Computed values

## B2NP (I-42d)
SevenNet-l3i5 (machine-learned potential) results
remark: without LO-TO splitting
ω_max(Γ): 782 cm-1